First-principles data

Crystal, Space group, Case, Theory, Result
Zr2Sn(001) slab, "Pnma, orthorhombic", "top layer Zr, then Sn", r2SCAN, isotropic surface stress f (tensile positive) 1.8 N/m
β-gallium oxide, -, defect pair of a Ga self-interstitial and S incorporated on the O sublattice, HSE06, "binding energy ((S_O–Ga_i)⁺ formed from S_O⁰ + Ga_i⁺, energy released on pairing) 0.23 eV"